Relaxed structures from a DFT study of a recoiling As atom in InGaAs2; CuAu-ordered zinc blende structure, bonded to 2 Ga and 2 In, 144-atom cell at 0 K, 70° from pointing at a bonded neighbour, on a line that passes 2.2 Å from the As atom 3.3 Å ahead

They can include metastable forms, forms that only their symmetry keeps from distorting, and reference structures, such as a clean host or a free molecule. Many lattices were held, and may come from another functional. Learned potentials proposed many of the starting structures, and made any amorphous part.

The perfect crystal (InGaAs2), relaxed in r2SCAN with the lattice free:
{"group": "P-4m2", "cell": {"a": 4.153, "c": 5.921}, "sites": [["As", "2g", 0, 0.5, 0.2699], ["Ga", "1c", 0.5, 0.5, 0.5], ["In", "1a", 0, 0, 0]]}

A supercell (72 As, 36 Ga and 36 In atoms), relaxed in r2SCAN:
144
Lattice="12.4592 0 11.8422 0 12.4592 11.8422 -12.4592 0 11.8422" pbc="T T T"
In 0 0 0
As -2.077 0 4.323
As 2.077 0 4.323
In -4.153 0 5.921
In 0 0 5.921
In 4.153 0 5.921
In 0 4.153 5.921
As -4.153 2.077 7.519
As 0 2.077 7.519
As 4.153 2.077 7.519
As 0 6.23 7.519
Ga -6.23 2.077 8.882
Ga -2.077 2.077 8.882
Ga 2.077 2.077 8.882
Ga 6.23 2.077 8.882
Ga -2.077 6.23 8.882
Ga 2.077 6.23 8.882
As -10.383 0 10.244
As -6.23 0 10.244
As -2.077 0 10.244
As 2.077 0 10.244
As 6.23 0 10.244
As 10.383 0 10.244
As -6.23 4.153 10.244
As -2.077 4.153 10.244
As 2.077 4.153 10.244
As 6.23 4.153 10.244
As -2.077 8.306 10.244
As 2.077 8.306 10.244
In -8.306 0 11.842
In -4.153 0 11.842
In 0 0 11.842
In 4.153 0 11.842
In 8.306 0 11.842
In -8.306 4.153 11.842
In -4.153 4.153 11.842
In 0 4.153 11.842
In 4.153 4.153 11.842
In 8.306 4.153 11.842
In -4.153 8.306 11.842
In 0 8.306 11.842
In 4.153 8.306 11.842
As -8.306 2.077 13.44
As -4.153 2.077 13.44
As 0 2.077 13.44
As 4.153 2.077 13.44
As 8.306 2.077 13.44
As -4.153 6.23 13.44
As 0 6.23 13.44
As 4.153 6.23 13.44
As 0 10.383 13.44
Ga -10.383 2.077 14.803
Ga -6.23 2.077 14.803
Ga -2.077 2.077 14.803
Ga 2.077 2.077 14.803
Ga 6.23 2.077 14.803
Ga 10.383 2.077 14.803
Ga -6.23 6.23 14.803
Ga -2.077 6.23 14.803
Ga 2.077 6.23 14.803
Ga 6.23 6.23 14.803
Ga -2.077 10.383 14.803
Ga 2.077 10.383 14.803
As -6.23 0 16.165
As -2.077 0 16.165
As 2.077 0 16.165
As 6.23 0 16.165
As -10.383 4.153 16.165
As -6.23 4.153 16.165
As -2.077 4.153 16.165
As 2.077 4.153 16.165
As 6.23 4.153 16.165
As 10.383 4.153 16.165
As -6.23 8.306 16.165
As -2.077 8.306 16.165
As 2.077 8.306 16.165
As 6.23 8.306 16.165
In -4.153 0 17.763
In 0 0 17.763
In 4.153 0 17.763
In -8.306 4.153 17.763
In -4.153 4.153 17.763
In 0 4.153 17.763
In 4.153 4.153 17.763
In 8.306 4.153 17.763
In -8.306 8.306 17.763
In -4.153 8.306 17.763
In 0 8.306 17.763
In 4.153 8.306 17.763
In 8.306 8.306 17.763
As -4.153 2.077 19.361
As 0 2.077 19.361
As 4.153 2.077 19.361
As -8.306 6.23 19.361
As -4.153 6.23 19.361
As 0 6.23 19.361
As 4.153 6.23 19.361
As 8.306 6.23 19.361
As -8.306 10.383 19.361
As -4.153 10.383 19.361
As 0 10.383 19.361
As 4.153 10.383 19.361
As 8.306 10.383 19.361
Ga -2.077 2.077 20.724
Ga 2.077 2.077 20.724
Ga -6.23 6.23 20.724
Ga -2.077 6.23 20.724
Ga 2.077 6.23 20.724
Ga 6.23 6.23 20.724
Ga -10.383 10.383 20.724
Ga -6.23 10.383 20.724
Ga -2.077 10.383 20.724
Ga 2.077 10.383 20.724
Ga 6.23 10.383 20.724
Ga 10.383 10.383 20.724
As -2.077 4.153 22.087
As 2.077 4.153 22.087
As -6.23 8.306 22.087
As -2.077 8.306 22.087
As 2.077 8.306 22.087
As 6.23 8.306 22.087
In 0 4.153 23.684
In -4.153 8.306 23.684
In 0 8.306 23.684
In 4.153 8.306 23.684
As 0 2.077 25.282
As -4.153 6.23 25.282
As 0 6.23 25.282
As 4.153 6.23 25.282
As -8.306 10.383 25.282
As -4.153 10.383 25.282
As 0 10.383 25.282
As 4.153 10.383 25.282
As 8.306 10.383 25.282
Ga -2.077 6.23 26.645
Ga 2.077 6.23 26.645
Ga -6.23 10.383 26.645
Ga -2.077 10.383 26.645
Ga 2.077 10.383 26.645
Ga 6.23 10.383 26.645
As -2.077 8.306 28.008
As 2.077 8.306 28.008
In 0 8.306 29.606
As 0 10.383 31.203

A supercell after a recoil (72 As, 36 Ga and 36 In atoms), relaxed in r2SCAN:
144
Lattice="12.4592 0 11.8422 0 12.4592 11.8422 -12.4592 0 11.8422" pbc="T T T"
As 2.139 0.279 4.108
As -2.074 0.076 4.366
In 0.101 0.126 5.82
In 4.141 0.067 5.784
In -4.16 0.06 5.956
In 0.131 4.234 5.974
As 0.051 2.124 7.532
As -4.163 2.131 7.564
As 0.024 6.311 7.587
As 4.151 1.813 7.801
Ga -2.06 2.124 8.876
Ga -2.087 6.261 8.918
Ga 6.307 2.046 9.04
Ga -6.234 2.131 8.969
Ga 2.005 2.065 9.053
Ga 1.962 6.383 9.132
As -1.998 0.023 10.203
As -2.039 8.371 10.245
As -6.22 0.043 10.292
As 10.412 0.065 10.252
As -2.085 4.182 10.261
As 2.042 4.204 10.344
As 6.227 4.188 10.322
As 2.031 8.471 10.418
As -10.138 0.151 10.479
As -6.45 4.096 10.474
In -4.067 0.002 11.779
In -4.2 4.151 11.818
In -0.027 0.019 11.929
In 4.173 0.017 11.903
In 8.393 0.035 11.927
In -0.052 4.195 11.918
In 4.142 4.218 11.913
In 8.313 4.204 11.903
In -0.057 8.418 11.967
In -8.635 3.799 12.237
In -7.955 0.451 12.28
As -4.054 6.292 13.336
As -4.011 2.061 13.385
As 0.027 2.115 13.496
As 4.167 2.117 13.478
As 8.308 2.132 13.496
As 0.008 6.287 13.493
As 4.17 6.32 13.478
As -0.001 10.511 13.506
Ga -6.296 1.705 14.273
Ga -10.267 2.333 14.269
Ga -6.165 6.254 14.586
Ga 2.103 2.13 14.847
Ga 6.231 2.102 14.849
Ga -2.073 6.276 14.829
Ga 2.096 6.306 14.841
Ga 6.239 6.25 14.847
Ga 2.12 10.514 14.825
Ga -2.037 2.101 14.85
Ga 10.374 2.149 14.856
Ga -2.068 10.447 14.857
As -6.256 3.957 15.627
As -10.422 4.233 15.9
As -6.18 0.022 16.136
As -6.216 8.263 16.122
As -2.047 0.037 16.224
As 2.102 0.049 16.201
As 6.228 0.013 16.192
As -2.147 4.189 16.198
As 2.07 4.218 16.2
As 6.253 4.179 16.214
As 10.47 4.227 16.229
As 6.249 8.304 16.225
As -2.069 8.351 16.198
As 2.108 8.404 16.179
As -8.222 5.064 16.5
In -4.369 4.123 17.636
In -8.294 8.23 17.737
In -4.145 0.03 17.782
In 4.169 0.021 17.825
In 0.034 0.055 17.808
In -0.033 4.196 17.786
In 4.154 4.176 17.805
In 8.351 4.202 17.807
In -4.173 8.348 17.759
In 0.029 8.358 17.767
In 4.164 8.35 17.811
In 8.296 8.302 17.855
In -8.324 4.176 18.846
As -4.254 6.223 19.298
As 0.048 10.489 19.284
As 4.165 10.487 19.334
As -4.2 2.119 19.358
As 0.019 2.127 19.402
As 4.157 2.108 19.411
As -0.013 6.28 19.369
As 4.139 6.26 19.401
As -8.288 10.362 19.375
As -4.163 10.427 19.362
As 8.329 10.421 19.39
As 8.251 6.225 19.473
As -8.351 6.536 19.793
Ga -2.091 2.133 20.705
Ga -2.139 6.261 20.657
Ga -2.045 10.442 20.652
Ga 6.24 10.43 20.727
Ga 2.083 10.454 20.698
Ga 10.421 10.452 20.74
Ga 2.089 2.113 20.811
Ga 2.063 6.271 20.754
Ga -6.231 10.436 20.756
Ga 6.147 6.177 20.864
Ga -6.153 6.336 20.902
Ga -10.278 10.533 20.869
As -2.157 4.216 22.044
As -2.111 8.363 22.01
As 2.061 4.202 22.128
As 6.222 8.345 22.089
As 2.054 8.38 22.059
As -6.163 8.417 22.204
As 2.057 12.443 22.197
As 6.296 12.436 22.204
In -0.087 4.225 23.614
In 4.129 8.314 23.644
In -0.05 8.402 23.617
In 8.333 8.395 23.644
In 0.065 0.077 23.659
In -8.281 8.433 23.746
In -4.077 8.388 23.76
As -0.109 2.168 25.224
As 4.105 6.21 25.209
As -0.103 6.33 25.191
As -4.138 6.286 25.334
As -0.02 10.394 25.335
As 4.151 10.367 25.303
As 8.326 10.406 25.33
As -8.262 10.533 25.318
As -4.126 10.452 25.34
Ga 1.97 6.388 26.508
Ga -2.068 6.303 26.696
Ga -6.22 10.369 26.711
Ga -2.079 10.414 26.72
Ga 2.081 10.434 26.677
Ga 6.227 10.387 26.669
As 2.053 8.354 28.024
As -2.067 8.35 28.111
In 0.035 8.41 29.694
As 0.09 10.489 31.305
